DFT results

Calculations on the fcc mercury (111) surface with r²SCAN yield a specific surface energy of 0.18 J/m².
With r²SCAN, we obtain for the Mg2Be17 (10-11) surface (R-3m) (remark: on the Be side of (10−11)) a kinetic barrier to dissociative adsorption of H2 gas with the r2SCAN meta-GGA of 0 eV.
Calculations on Ta5Au4C3 (P3m1) with r²SCAN yield a density ρ of 16.22 g/cm3, a decomposition energy ΔE_d (compound minus competing phases) of 28 meV atom⁻¹, a cohesive energy of the solid of 6.80 eV/atom and a DOS(E_F) of 0.44 per eV per atom.
Calculations on ordered Cs0.5Na0.5LuTe2 (R-3m) with r²SCAN+rVV10 yield an E_form of -1.53 eV/atom.
Calculations on Ba2SnSe3F2 (Pnma) with G0W0 with spin-orbit coupling yield a calculated band gap E_g of 3.27 eV. Experiment gives Ba2SnSe3F2 (orthorhombic) a band gap of 2.49 eV.
With r²SCAN+rVV10, we obtain for Bi5As11O23 (P1) an E_form of -1.31 eV/atom.
With r²SCAN+rVV10, we obtain for NaTiBi (I4/mmm) (remark: the magnetic order is undecided) a maximum on-site magnetic moment of 1.13 μB, a volume magnetization μ_0M of 0.21 T and an abs(P(E_F)) of 66 %.
With r²SCAN, we obtain for Ge13Si4 (P3m1) (no spin) a density ρ of 4.69 g/cm3, a cohesive energy of the solid of 3.84 eV/atom and a DOS(E_F) of 0.296 per eV per atom.